DFT results

O dangling bond (backed by one Si) near the interface of SiO2 on 3C-SiC(001), 3.6 Å into the amorphous SiO2 from interface 1 by r2SCAN (remark: one site in one model; shallow levels aren't counted; its depth differs with its charge) → stable charge with the Fermi level at the VBM of 3C-SiC 0.00 e, stable charge with the Fermi level at the CBM of 3C-SiC -1 e